Simulation summary

Cd2PbSnS4 (cadmium lead tin sulfide) (Cmmm, no. 65) by DFT-r2SCAN -> density 6.166 g/cm3, average nearest-neighbor distance ⟨d_NN⟩ 2.817 Å, lattice parameter a 8.033 Å, lattice constant b 11.34 Å, c 4.014 Å, Cd-site bond length averaged over the 6 nearest neighbours 2.838 Å